{"compound": "ferroelectric lithium metaniobate", "system": "Ni_i defect", "method": "HSE06", "remark": "a further charge may be stable; a lower state may be missing; this method missed its lab check", "highest thermodynamically stable charge state [e]": 4, "lower end of the stable charge-state range [e]": 0.00}
{"compound": "gaseous AsH2(NHMe)", "system": "name: (methylamino)arsine", "method": "binary-encounter-Bethe (BEB) theory on Hartree-Fock orbitals with an ωB97M-V threshold", "remark": "not checked against measurements", "total ionization cross section at an incident electron energy of 10 eV [Å²]": 0.197, "total ionization cross section at an incident electron energy of 12 eV [Å²]": 0.837, "total ionization cross section at an incident electron energy of 15 eV [Å²]": 1.97, "total ionization cross section at an incident electron energy of 20 eV [Å²]": 4.18, "total ionization cross section at an incident electron energy of 30 eV [Å²]": 7.25, "total ionization cross section at an incident electron energy of 50 eV [Å²]": 9.57}
{"compound": "N interstitial in a TaN(001)/amorphous HfO2/TaN(001) stack", "system": "2.1 Å from the electrode's outer plane at interface 1, 8.0×10¹³ per cm²", "method": "LAK", "remark": "one site in one model; not checked against measurements", "ΔEf at the gate-electrode Fermi level, N2 molecules as reference [eV]": -2.85}
{"compound": "InAs (F-43m) with 6.25% of the As atoms replaced by Ge (1.1×10²¹ cm⁻³)", "system": "periodic array of neutral dopants, at the undoped r2SCAN+rVV10 lattice, no spin-orbit coupling", "method": "LAK on r2SCAN geometries", "remark": "the same calculation in HSE06 missed its lab check", "computed band-gap change ΔEg for jellium hole doping of the pure host to the same carrier concentration [eV]": 0.009, "optical bandgap increase of the undoped host with as many holes in a homogeneous neutralizing background [eV]": 0.541, "hole optical effective mass (undoped host, same hole concentration, jellium background) [mₑ]": 0.521, "unscreened plasma energy of the undoped host at the same hole concentration with a jellium background [eV]": 1.72}
{"compound": "methylated amorphous SiO2 with 2.8 Si-CH3/nm² and 1.4 OH/nm² (model of SiOCH)", "system": "reaction MoF6 → MoF5* + F* (opening one of the surface's Si-O bonds), 1.45 nm² cell, gas at 10 Pa", "method": "transition-state theory on r2SCAN+rVV10", "remark": "this method missed its lab check on sticking probabilities; one patch of a glass that a learned potential made; the product can fall back, so it assumes a further step that takes 1 s; the slab may have a lower form; with estimated vibrations", "lg(r_net / s⁻¹) per site, competing pathways excluded, T = 150 °C": -6.0, "lg(r_net / s⁻¹) per site, competing pathways excluded, T = 250 °C": -6.5, "lg(r_net / s⁻¹) per site, competing pathways excluded, T = 350 °C": -7.7, "lg(r_net / s⁻¹) per site, competing pathways excluded, T = 450 °C": -8.5}
{"compound": "a stack of amorphous HfO2 between W(110) electrodes with 6.2 more O per nm²", "system": "interface 2", "method": "r2SCAN", "remark": "one small model of the interface; the same calculation in HSE06 failed its lab check on electron barriers", "valence band offset between the electrode Fermi level and the oxide VBM [eV]": 3.45}
{"compound": "Y3Pd4", "space_group": "R-3", "system": "r2SCAN structure", "method": "PBEsol", "ballistic conductance per unit area across the (0001) plane [×10¹⁵ S/m²]": 0.324, "ballistic conductance per unit area across the (10-10) plane [×10¹⁵ S/m²]": 0.285, "ballistic conductance per unit area across the (11-20) plane [×10¹⁵ S/m²]": 0.285, "ballistic conductance per unit area across the (10-11) plane [×10¹⁵ S/m²]": 0.314}
{"compound": "initially bare wurtzite ZnO(10-10), after adsorbing 6.0 HCl per nm²", "system": "1.34 nm² cell", "method": "r2SCAN+rVV10", "vacuum level shift relative to the unmodified surface, referenced to the electrostatic potential deep in the slab [eV]": 1.41}
{"compound": "gaseous VCp", "system": "name: (cyclopentadienyl)vanadium", "method": "ωB97M-V//ωB97X-D3(BJ)", "remark": "not checked against measurements", "electron affinity at the fixed neutral geometry [eV]": 0.33}
{"compound": "Si–O bond cleavage in Si(OSiH3)(OH)2-OSiH3 (SiO2 cluster model) by acetic acid in aqueous solution", "system": "3 further explicit waters, etchant at 1 mol/L, associative path", "method": "PBE0-D3(BJ)/SMD//B3LYP-D4", "remark": "this method missed its lab check; the change with temperature is unreliable", "log10(k_Eyring/s⁻¹) per bond at 80 °C with 1 mol/L etchant": -0.9}
{"compound": "cubic diamond (carbon)", "system": "Al_i defect", "method": "DD-RSH-CAM", "minimum Al–C interatomic distance in charge state +3 [angstrom]": 1.71, "minimum Al–C interatomic distance in charge state +2 [angstrom]": 1.70, "minimum Al–C interatomic distance in charge state +1 [angstrom]": 1.73, "minimum Al–C interatomic distance in charge state 0 [angstrom]": 1.82, "minimum Al–C interatomic distance in charge state -1 [angstrom]": 1.76, "minimum Al–C interatomic distance in charge state -2 [angstrom]": 1.78}
{"compound": "gas-phase dissociation IrCp(CO)(PF3)⁻ → IrCp(CO) + PF3⁻", "method": "ωB97M-V//ωB97X-D3(BJ)", "remark": "not checked against measurements; a ground state's spin is unsure", "E_diss at 0 K [eV]": 3.60}
{"compound": "gas-phase dissociation AlH2(OMe)⁺ → AlH2⁺ + OCH3", "method": "ωB97M-V//ωB97X-D3(BJ)", "remark": "not checked against measurements", "E_diss at 0 K [eV]": 2.13}
{"compound": "the reaction Pt(CH2)(CH3)(CO)2* → Pt(CH3)(CO)2* + CH2* on Si-terminated PtSi(011) (axes b < a < c)", "method": "harmonic transition-state theory on optB88-vdW//rev-vdW-DF2", "remark": "the same calculation in rev-vdW-DF2 missed its lab check on barriers", "200 °C forward rate constant, log10(k/s⁻¹)": 7.1, "300 °C forward rate constant, log10(k/s⁻¹)": 8.2, "400 °C forward rate constant, log10(k/s⁻¹)": 9.0, "log10(k_rev/s⁻¹) at 300 °C, per site at unit coverages": 10.8}
{"compound": "hcp caesium", "system": "r2SCAN structure", "method": "r2SCAN + Boltzmann transport with a constant mean free path", "remark": "not checked against measurements", "transverse orbital magnetoresistance Δρ/ρ at Bλ = 100 T nm (averaged over three axes) [%]": 0.10, "transverse orbital magnetoresistance Δρ/ρ at Bλ = 1000 T nm (averaged over three axes) [%]": 1.7, "longitudinal orbital magnetoresistance Δρ/ρ at Bℓ = 100 T nm, averaged over three axes [%]": 0.039, "longitudinal orbital magnetoresistance Δρ/ρ at Bℓ = 1000 T nm, averaged over three axes [%]": 0.62}
{"compound": "the aqueous cleavage of the Si-O bond of SiF3-OSi(OH)F2 (a cluster model of SiO2) by HF with H3O⁺", "system": "3 further explicit waters, etchant at 1 mol/L, its parts already together, associative path", "method": "PBE0-D3(BJ)/SMD//B3LYP-D4", "remark": "this method missed its lab check", "Gibbs free energy barrier at 25 °C (largest rise from the reactants or any preceding minimum) [kJ/mol]": 43.0, "base-10 logarithm of the per-bond Eyring rate in s⁻¹ at 25 °C and a pre-associated etchant concentration of 1 mol L⁻¹": 5.3}
{"compound": "an isolated pair of neutral F and As atoms", "system": "lowest electronic state found, classical scattering by the repulsive part of the potential, by centre-of-mass energy", "method": "scalar-relativistic ωB97M-V", "remark": "not checked against measurements", "transport cross section at 100 eV [Å²]": 2.56, "transport cross section at 300 eV [Å²]": 1.56, "transport cross section at 1000 eV [Å²]": 0.734, "transport cross section at 3000 eV [Å²]": 0.331}
{"compound": "Cl-loss channel forming AsBr⁻ in DEA to gaseous AsClBr", "method": "PBE0-D3(BJ)//ωB97X-D3(BJ)", "remark": "not checked against measurements", "thermodynamic threshold energy at 0 K [eV]": 1.85}
{"compound": "clean Pt(111) compared with amorphous SiO2 with an OH density of 4.1 nm⁻²", "system": "initial uptake of HfCl4 after the inhibitor aniline (100 Pa; a full layer wherever it stays), precursor at 10 Pa", "method": "transition-state theory on rev-vdW-DF2//r2SCAN+rVV10 (no better than guessing on published processes)", "remark": "this method missed its lab check on sticking probabilities; first steps on ideal surfaces, not a film's selectivity; one patch of a glass that a learned potential made; the limits are for a further step that takes 1 s or no time; the slab has a lower form; this approach missed its lab check on selectivity", "lower bound on log10 of the ratio of uptake rates, Pt(111) to SiO2, at 350 °C": -4.3, "upper bound for the uptake rate on Pt(111) relative to that on SiO2, as log10, at 350 °C": 1.0}
{"compound": "lutetium–platinum neutral-atom pair in isolation", "system": "lowest electronic state found, head-on collision, by centre-of-mass energy", "method": "scalar-relativistic CCSD(T)", "remark": "not checked against measurements", "turning-point distance for a collision energy of 300 eV [angstrom]": 0.984}
{"compound": "gaseous C9H13 (SMILES C[CH]C1=CC=C(C)CC1)", "method": "ωB97M-V//ωB97X-D3(BJ)", "remark": "not checked against measurements", "first adiabatic ionization energy [eV]": 6.24}
{"compound": "monolayer of GeS isostructural with SnS", "system": "at -1% biaxial strain, relaxed from a polar start", "method": "r2SCAN+rVV10", "remark": "not checked against measurements", "a_armchair [angstrom]": 4.550, "lattice constant along the zigzag direction [angstrom]": 3.500, "thickness between the outermost atomic planes [angstrom]": 2.61, "off-centre shift of the cations in the armchair direction [angstrom]": 0.660, "2D in-plane polarisation [pC/m]": 554, "effective charge per metal atom averaged over the polar displacement [e]": 4.2}
{"compound": "the gas-phase reaction In(OtBu)3 + H2O → In(OH)(OtBu)2 + tBuOH", "method": "PBE0-D3(BJ)", "imaginary frequency of the transition state (absolute value) [cm-1]": 917, "interatomic distance between oxygen and hydrogen in the transition state, for the bond that breaks [angstrom]": 1.205, "interatomic distance between indium and oxygen in the transition state, for the bond that breaks [angstrom]": 2.139, "forming O-H bond length in the transition state [angstrom]": 1.229, "forming In-O bond length in the transition state [angstrom]": 2.171}
{"compound": "scandium-doped Hf0.5Zr0.5O2 in the polar Pca2_1 phase, Sc on 6.25% of cation sites with compensating V_O on 1.56% of O sites", "system": "(111) film at +2% biaxial strain, one quasi-random Hf15Zr15Sc2O63 cell", "method": "r2SCAN", "remark": "not checked against measurements", "computed band-gap energy (counting any defect levels) [eV]": 3.99}